Calculated properties

[SOGGA11] W2IrCo (P4/mmm), neutral Co-on-Ir antisite, 32-atom cell, from the pure elements (remark: doubtful: it includes the strain energy of another functional's geometry): formation energy = 0.7 eV